Computed values

* SmRh<sub>2</sub>Ge<sub>2</sub>(100) surface (space group I4/mmm), d<sub>slab</sub> = 4.1 Å: HISS (remark: doubtful: it includes the strain energy of another functional's geometry) γ<sub>surf</sub> 1.50 J/m²
* Cd<sub>2</sub>Zn<sub>3</sub>S<sub>2</sub>Se<sub>3</sub>(100) surface (space group Imm2), d<sub>slab</sub> = 6.0 Å: r2SCAN+SOC (remark: doubtful: it includes the strain energy of another functional's geometry) γ<sub>surf</sub> 0.45 J/m²
* InGa5N6 (space group C2), (100) surface, 14.6 Å film: PET-OMat-S+D3(BJ) (machine-learned potential) γ<sub>surf</sub> 2.01 J/m²
* K4ZnSb2 (space group R-3m), (10-10) surface, 6.9 Å film: r2SCAN γ<sub>surf</sub> 0.44 J/m²
* Sc<sub>2</sub>Au<sub>4</sub>ZnGa(11-20) surface (space group R-3m), d<sub>slab</sub> = 4.6 Å: PET-OMat-S (machine-learned potential) γ<sub>surf</sub> 0.90 J/m²
* Mo<sub>3</sub>Co<sub>3</sub>Al<sub>2</sub>(10-10) surface (space group R32), d<sub>slab</sub> = 6.0 Å: r2SCAN γ<sub>surf</sub> 2.43 J/m²
* AgPbSeF (space group P4/nmm), (100) surface, 4.1 Å film: PBEsol γ<sub>surf</sub> 0.40 J/m²
* AgCuNiSn(100) surface (space group Ama2), d<sub>slab</sub> = 8.7 Å: MACE-MPA-0 (machine-learned potential) γ<sub>surf</sub> 0.84 J/m²
* Y<sub>2</sub>HfGa<sub>2</sub>(100) surface (space group P4/mbm), d<sub>slab</sub> = 7.3 Å: PET-OMAD-S (machine-learned potential) γ<sub>surf</sub> 1.48 J/m²
* VMo<sub>4</sub>(0001) surface (space group R-3m), d<sub>slab</sub> = 8.9 Å: r2SCAN+SOC (remark: doubtful: it includes the strain energy of another functional's geometry) γ<sub>surf</sub> 3.30 J/m²
* TaIrO<sub>4</sub>(001) surface (space group C2/m), d<sub>slab</sub> = 12.7 Å: OFR2 (remark: doubtful: it includes the strain energy of another functional's geometry) γ<sub>surf</sub> 1.32 J/m²
* La<sub>2</sub>Sc(10-10) surface (space group R32), d<sub>slab</sub> = 7.1 Å: BEEF-vdW (remark: doubtful: it includes the strain energy of another functional's geometry) γ<sub>surf</sub> 0.89 J/m²
* HfPdSb (space group Pnma), (010) surface, 6.5 Å film: BLYP (remark: doubtful: it includes the strain energy of another functional's geometry) γ<sub>surf</sub> 0.45 J/m²
* NbPtGe(11-20) surface (space group P-6m2), d<sub>slab</sub> = 10.8 Å: r2SCAN γ<sub>surf</sub> 1.63 J/m²
* TiMo<sub>3</sub>(110) surface (space group Fm-3m), d<sub>slab</sub> = 4.4 Å: PBEsol γ<sub>surf</sub> 2.82 J/m²
* YPd<sub>2</sub>ZnGa<sub>2</sub>(11-20) surface (space group P-3m1), d<sub>slab</sub> = 4.3 Å: PET-OMat-S (machine-learned potential) γ<sub>surf</sub> 1.06 J/m²
* NaPrS<sub>2</sub>(11-20) surface (space group R-3m), d<sub>slab</sub> = 4.1 Å: r2SCAN+rVV10 (remark: doubtful: it includes the strain energy of another functional's geometry) γ<sub>surf</sub> 0.63 J/m²
* Cd<sub>4</sub>ZnS<sub>4</sub>Te(100) surface (space group Imm2), d<sub>slab</sub> = 8.3 Å: PBEsol γ<sub>surf</sub> 0.36 J/m²
* AgCd<sub>2</sub>AlO<sub>4</sub>(100) surface (space group I-42m), d<sub>slab</sub> = 12.6 Å: PBEsol γ<sub>surf</sub> 1.19 J/m²
* lacunar spinel V<sub>4</sub>GeSe<sub>8</sub>(001) surface, d<sub>slab</sub> = 15.1 Å: PET-OMat-S (machine-learned potential) γ<sub>surf</sub> 0.19 J/m²
* Nb<sub>4</sub>W<sub>2</sub>Mo<sub>3</sub>(11-20) surface (space group P-3m1), d<sub>slab</sub> = 9.0 Å: PBEsol γ<sub>surf</sub> 2.94 J/m²
* CoGa<sub>3</sub>(100) surface (space group P4<sub>2</sub>/mnm), d<sub>slab</sub> = 15.5 Å: PBEsol γ<sub>surf</sub> 1.77 J/m²
* Cd<sub>3</sub>ZnS<sub>3</sub>Se(010) surface (space group Cm), d<sub>slab</sub> = 6.1 Å: r2SCAN+D3(BJ) (remark: doubtful: it includes the strain energy of another functional's geometry) γ<sub>surf</sub> 0.53 J/m²
* Nb<sub>2</sub>CN(110) surface (space group Cmc2<sub>1</sub>), d<sub>slab</sub> = 12.4 Å: HSE12s (remark: doubtful: it includes the strain energy of another functional's geometry) γ<sub>surf</sub> 2.74 J/m²